First-principles data

At the r2SCAN meta-GGA level, an O atom (bonded to 2 Ga and 2 Zn; 2.76 Å from the defect) at an O vacancy holding one H (charge +1; as H on metal; the missing O was bonded to 1 In and 2 Ga; nearest metals Ga at 1.8 Å, In at 2.1 Å, Ga at 2.8 Å, Ga at 3.2 Å and Ga at 3.2 Å) in amorphous In-Ga-Zn oxide (In:Ga:Zn = 1:3:2) (remark: not checked against measurements; a learned potential made the glass; without the cell's charged background, about 0.2 eV higher per unit of positive charge; with the core hole its sign may differ) shows an O 1s binding energy shift without final-state effects, relative to the O average in the defect-free film of 0.57 eV and an initial-state contribution to the O 1s binding energy shift, referenced to the same atom with no defect present of -0.01 eV.
According to r2SCAN meta-GGA, an O atom (bonded to 4 In; 2.39 Å from the defect) at an O vacancy holding one H (charge +1; as H on metal; the missing O was bonded to 4 In; nearest metals In at 2.2 Å, In at 2.3 Å, In at 2.5 Å, In at 2.7 Å and Zn at 2.9 Å) in amorphous In-Zn-O with In:Zn = 5:1 (remark: not checked against measurements; a learned potential made the glass; without the cell's charged background, about 0.2 eV higher per unit of positive charge; with the core hole its sign may differ) has an O 1s binding energy shift without final-state effects, relative to the O average in the defect-free film of 0.31 eV and an initial-state contribution to the O 1s binding energy shift, referenced to the same atom with no defect present of -0.32 eV.